DFT results

Q: What does r²SCAN give for LaMnGa (P4/nmm) (remark: not the ground state; doubtful)?
A: The minimum optical phonon frequency ω_min at the Γ point (imaginary modes negative) is 92.79 cm-1.

Task: estimate the r²SCAN result for Mg₃Al₂O₆ (R3m).
Answer: minimum optical phonon frequency ω_min at the Γ point (imaginary modes negative) 85.48 cm-1

Q: What does r²SCAN give for Ti2CuAg3 (P-6m2) (+1.5% biaxial strain in the (11-20) plane, other dimensions held)?
A: The minimum optical phonon frequency ω_min at the Γ point (imaginary modes negative) is 38.44 cm-1.

Task: estimate the r²SCAN result for Ga₃AsBi₂ (Cmc2₁) (remark: metallic, and in good metals electrons carry most of the heat; the lattice part leaves out scattering by electrons, so may be too high).
Answer: minimum optical phonon frequency ω_min at the Γ point (imaginary modes negative) 30.22 cm-1, mean κ_lat (T = 300 K) 8.833 W/(m K) and average κ_L at 300 K (isotopically pure) 8.878 W/(m K)

Task: estimate the EAM (force field) result for beta1-Cu₃Al.
Answer: minimum optical phonon frequency ω_min at the Γ point (imaginary modes negative) 224.1 cm-1

Q: What does PBEsol give for Mg₂HgSeTe₂ (Cm)?
A: The minimum optical phonon frequency ω_min at the Γ point (imaginary modes negative) is 31.96 cm-1.

Task: estimate the PBEsol result for ZnZrPbO₅ (P1̄).
Answer: minimum optical phonon frequency ω_min at the Γ point (imaginary modes negative) 59.35 cm-1

Q: What does PBEsol give for In₂AlP₃ (Cm)?
A: The minimum optical phonon frequency ω_min at the Γ point (imaginary modes negative) is 37.04 cm-1.

Q: What does r2SCAN+D3(BJ) give for MgAcGeBr (R-3m) (at 1 GPa)?
A: The minimum optical phonon frequency ω_min at the Γ point (imaginary modes negative) is 39.31 cm-1.

Q: What does r²SCAN give for ScNi₅ (Cmmm)?
A: The minimum optical phonon frequency ω_min at the Γ point (imaginary modes negative) is 149.2 cm-1.

Task: estimate the PBEsol result for Mo₂GaC (P6̄m2).
Answer: minimum optical phonon frequency ω_min at the Γ point (imaginary modes negative) 118.8 cm-1, 300 K lattice-scattering resistivity in the basal plane 19.96 μΩ cm, phonon-limited resistivity along the c axis at 300 K 53.48 μΩ cm, electron-phonon interaction constant lambda 0.519 and electron mean free path (EMFP) at 300 K 4.969 nm

Q: What does r²SCAN give for GdIr₂Ga₂ (I4/mmm)?
A: The minimum optical phonon frequency ω_min at the Γ point (imaginary modes negative) is 78.87 cm-1.

Q: What does rVV10 give for ZrSe₃ (P2₁/m) ((001) plane strained biaxially by +3%)?
A: The minimum optical phonon frequency ω_min at the Γ point (imaginary modes negative) is 44.14 cm-1.

Task: estimate the vdW-DF3-opt1 result for YRhTe (F4̄3m).
Answer: minimum optical phonon frequency ω_min at the Γ point (imaginary modes negative) 146.5 cm-1

Q: What does HSE06 give for AgNi₂Co₃ (P4/mmm)?
A: The minimum optical phonon frequency ω_min at the Γ point (imaginary modes negative) is 69.38 cm-1.

Task: estimate the HSE06 result for Ta₂TiNb₃ (R3̄m) (fixed Ta₂Nb₃V cell).
Answer: minimum optical phonon frequency ω_min at the Γ point (imaginary modes negative) -78.45 cm-1